Formula, Space group, System, Functional, Result
Cd4ZnSe2Te3, R3m, on the lattice of Hg4ZnSe2Te3, r2SCAN, mean nearest-neighbour distance 2.712 Å; average of the 4 shortest interatomic distances from the Cd site 2.768 Å
monoclinic Ti2Ta2C3, C2/m, in the unit cell of Cr2Ta2C3, r2SCAN, mean nearest-neighbour distance 1.988 Å; average of the 4 shortest interatomic distances from the Ti site 2.025 Å
monoclinic RbCdIrBr4Cl2, C2, "(100) in-plane biaxial strain of +3.6%, no out-of-plane cell relaxation", r2SCAN, mean nearest-neighbour distance 2.578 Å; shortest Rb–neighbor distance in the first coordination shell 3.350 Å; largest Rb–ligand distance in the first coordination shell 3.693 Å
HfScCu, P4/nmm, on the lattice of HfTiCu, r2SCAN, mean nearest-neighbour distance 2.706 Å; average of the 14 shortest interatomic distances from the Sc site 3.012 Å
tetragonal AgNi2Ga, P4/mmm, in the unit cell of PdNi2Ga, r2SCAN, mean nearest-neighbour distance 2.580 Å; average of the 12 shortest interatomic distances from the Ag site 2.595 Å
rhombohedral InAl3BP5, R3m, in the unit cell of InAl3BAs5, r2SCAN, mean nearest-neighbour distance 2.356 Å; average distance from the P site to its first coordination shell 2.436 Å
trigonal Lu3TeS2, P-3m1, in the unit cell of La3TeS2, r2SCAN, mean nearest-neighbour distance 2.955 Å; average of the 6 shortest interatomic distances from the Lu site 3.061 Å
high-pressure δ-V2O5, -, "+4.5% shear, axes [001] and [010]", r2SCAN, mean nearest-neighbour distance 1.688 Å; shortest O–neighbor distance in the first coordination shell 1.610 Å; largest O–ligand distance in the first coordination shell 1.800 Å